We ran r2SCAN+rVV10 on the double perovskite Pb₂MgTeO₆ (110) surface [Fm3̄m] (remark: about 0.4 eV less on a face of like energy; the crystal distorts in a learned potential) and found that its semilocal electron affinity is 2.91 eV and its semilocal ionisation energy is 6.49 eV.

We ran r2SCAN+rVV10 on the ZrSnTe₄ (010) surface [Cmc2₁] and found that its semilocal electron affinity is 4.22 eV and its semilocal ionisation energy is 4.57 eV.

When the (110) surface of Cu2In2Se3S [C2] is calculated with r2SCAN+rVV10, the semilocal electron affinity is 4.87 eV and the semilocal ionisation energy is 5.14 eV.

We ran r2SCAN+rVV10 on the Te₄O₉ (0001) surface [R3̄] and found that its semilocal electron affinity is 3.93 eV and its semilocal ionisation energy is 6.87 eV.

We ran r2SCAN+rVV10 on the YSbSe₃ (001) surface [P2₁/m] and found that its semilocal electron affinity is 4.57 eV and its semilocal ionisation energy is 5.53 eV.

When the (110) surface of Gd3FeO6 [Cmc21] is calculated with r2SCAN, the semilocal electron affinity is 2.40 eV and the semilocal ionisation energy is 4.95 eV.

When the (110) surface of Ba5SiO4Br6 [C2/c] is calculated with r2SCAN+rVV10, the semilocal electron affinity is 1.09 eV and the semilocal ionisation energy is 6.17 eV.

We ran r2SCAN+rVV10 on the (001) surface of Sr3Al2O6 [I4/mmm] and found that its semilocal electron affinity is 1.08 eV and its semilocal ionisation energy is 3.69 eV.

We ran r2SCAN+rVV10 on the MgB₁₂C₂ (101) surface [Imma] (remark: about 0.6 eV less on a face of like energy) and found that its semilocal electron affinity is 3.54 eV and its semilocal ionisation energy is 5.92 eV.

When the PbCu₂O₂ (111) surface [C2/c] is calculated with r2SCAN+rVV10 (remark: about 0.4 eV less on a face of like energy), the semilocal electron affinity is 3.87 eV and the semilocal ionisation energy is 4.62 eV.

When the ordered ZnSe₀.₅S₀.₅ (100) surface [P4̄m2] is calculated with r2SCAN+rVV10, the semilocal electron affinity is 3.90 eV and the semilocal ionisation energy is 6.06 eV.

We ran r2SCAN+rVV10 on the Tl₂PbW₂O₈ (0001) surface [R3̄m] (remark: the crystal distorts in a learned potential) and found that its semilocal electron affinity is 1.89 eV and its semilocal ionisation energy is 5.70 eV.

We ran r2SCAN+U+rVV10 on the SrBiMnFeO₆ (112̄0) surface [R3] (remark: a learned potential puts a cut that couldn't be used 0.21 J/m² lower) and found that its semilocal electron affinity is 4.88 eV and its semilocal ionisation energy is 6.45 eV.

We ran r2SCAN+rVV10 on the Hg₂TeI₃ (102̄) surface [P2₁/c] and found that its semilocal electron affinity is 4.46 eV and its semilocal ionisation energy is 6.47 eV.

When the CaZn₂As₂ (101̄1) surface [P3̄m1] is calculated with r2SCAN+rVV10 (remark: about 0.4 eV more on a face of like energy), the semilocal electron affinity is 2.94 eV and the semilocal ionisation energy is 3.89 eV.

When the (100) surface of Ni2Mn3O8 [C2/m] is calculated with r2SCAN+U+rVV10, the semilocal electron affinity is 3.99 eV and the semilocal ionisation energy is 5.83 eV.